Within DFT (r2SCAN), Co2RhS4 in Imma is found to have an electrons per atom (filled shells, Co 3d) of 7.6, a band centre from the valence band top (filled shells, Co 3d) of -2.18 eV, an electrons per atom (filled shells, Rh 4d) of 7.8, a band centre from the valence band top (filled shells, Rh 4d) of -2.80 eV, an electrons per atom (filled shells, S 3p) of 4.5 and a band centre from the valence band top (filled shells, S 3p) of -4.00 eV.
Sr2IrPdGa4 in Amm2 was studied in DFT (r2SCAN), where its electrons per atom (filled shells, Ir 5d) equals 8.2, its band centre from the Fermi level (filled shells, Ir 5d) equals -2.64 eV, its electrons per atom (filled shells, Pd 4d) equals 9.3, its band centre from the Fermi level (filled shells, Pd 4d) equals -3.57 eV, its electrons per atom (filled shells, Ga 4s) equals 1.3 and its band centre from the Fermi level (filled shells, Ga 4s) equals -6.37 eV.
Within DFT (r2SCAN), Ca2P2S6 in P2_1/c is found to have an electrons per atom (filled shells, P 3p) of 2.9, an electrons per atom (filled shells, S 3p) of 4.8 and a band centre from the valence band top (filled shells, S 3p) of -1.99 eV.
Within DFT (r2SCAN), FeRh4Al3 in P4/mmm is found to have an electrons per atom (filled shells, Fe 3d) of 6.4, a band centre from the Fermi level (filled shells, Fe 3d) of -4.15 eV, an electrons per atom (filled shells, Rh 4d) of 8.5, a band centre from the Fermi level (filled shells, Rh 4d) of -3.39 eV, an electrons per atom (filled shells, Al 3p) of 2.1 and a band centre from the Fermi level (filled shells, Al 3p) of -4.56 eV.
Within DFT (r2SCAN), La2(SeO4)3 in C2/c is found to have an electrons per atom (filled shells, La 5d) of 1.0, a band centre from the valence band top (filled shells, La 5d) of -3.11 eV, an electrons per atom (filled shells, La 4f) of 0.2, a band centre from the valence band top (filled shells, La 4f) of -1.86 eV, an electrons per atom (filled shells, Se 4p) of 1.4 and a band centre from the valence band top (filled shells, Se 4p) of -5.11 eV.
NH4FePO4·H2O in Pc was studied in r2SCAN+U+rVV10, where its electrons per atom (filled shells, P 3p) equals 1.1, its band centre from the valence band top (filled shells, P 3p) equals -6.63 eV, its electrons per atom (filled shells, O 2p) equals 5.1 and its band centre from the valence band top (filled shells, O 2p) equals -4.76 eV.
NiMnIO6 in C2/c was studied in r2SCAN+U, where its electrons per atom (filled shells, O 2p) equals 5.0 and its band centre from the valence band top (filled shells, O 2p) equals -3.65 eV.
Within r2SCAN+U, Sr2CoO4 in P2_1/c is found to have an electrons per atom (filled shells, Co 3d) of 6.7, a band centre from the valence band top (filled shells, Co 3d) of -4.96 eV, an electrons per atom (filled shells, O 2p) of 5.1 and a band centre from the valence band top (filled shells, O 2p) of -1.87 eV.
Within DFT (r2SCAN), Ti2PdCuGa2 in P-6m2 is found to have an electrons per atom (filled shells, Ga 4s) of 1.2, a band centre from the Fermi level (filled shells, Ga 4s) of -7.00 eV, an electrons per atom (filled shells, Ga 4p) of 2.7 and a band centre from the Fermi level (filled shells, Ga 4p) of -3.00 eV.
C10H12CdO8 in C2/c was studied in r2SCAN+rVV10, where its electrons per atom (filled shells, O 2p) equals 4.7 and its band centre from the valence band top (filled shells, O 2p) equals -4.72 eV.
CaMgHgF6 in P4_2nm was studied in DFT (r2SCAN), where its electrons per atom (filled shells, Hg 5d) equals 9.9, its band centre from the valence band top (filled shells, Hg 5d) equals -3.50 eV, its electrons per atom (filled shells, F 2p) equals 5.8 and its band centre from the valence band top (filled shells, F 2p) equals -2.13 eV.
AgSnAsTe3 in P2_1/m was studied in r2SCAN+rVV10, where its electrons per atom (filled shells, Te 5p) equals 4.3 and its band centre from the valence band top (filled shells, Te 5p) equals -2.67 eV.